DFT results

We ran HSE06 on Ca3Sn4Se7 in R3 and found that its calculated E_gap is 1.36 eV.

When titanium diphosphide (TiP2) in Pnma is calculated with r²SCAN, the calculated E_gap is 0.00 eV.

When CsK3Se4 in C2 is calculated with HSE06, the calculated E_gap is 2.57 eV.

We ran HSE06 on Na2SiTeO6 in P-1 and found that its calculated E_gap is 4.48 eV.